SevenNet-0 (machine-learned potential) predicts that the (100) face of VCo$_{2}$NiSi$_{5}$ (Imm2) (5.6 Å film) has a γ$_{surf}$ of 1.39 J/m2.